At the r²SCAN+rVV10 level, Cs2Sn2S3 (I2_13) shows a ρ_calc of 3.61 g/cm^3, an energy relative to competing phases of 77 meV/atom and an atomization energy per atom of 3.46 eV per atom.